Simulation summary

O vacancy filled by one H in amorphous In-Al-Zn oxide, In:Al:Zn atomic ratio 3:1:2, total charge -1, r(H–Zn) = 1.71 Å, r(H–In) = 1.90 Å, r(H···O) = 2.48 Å to the nearest O by r²SCAN (remark: a learned potential made the glass; this method's wavenumbers just missed their lab check) -> largest harmonic wavenumber of the hydrogen vibrations 1547 cm-1, Bader charge of H -0.44 e
O vacancy filled by one H in amorphous In-Ga-Mg oxide, In:Ga:Mg atomic ratio 1:1:1, charge +1, with H bonded to In at 1.92 Å, Mg at 2.19 Å, In at 2.29 Å, and 2.63 Å from the nearest O by r²SCAN (remark: a learned potential made the glass; this method's wavenumbers just missed their lab check) -> largest harmonic wavenumber of the hydrogen vibrations 1204 cm-1, Bader charge of H -0.56 e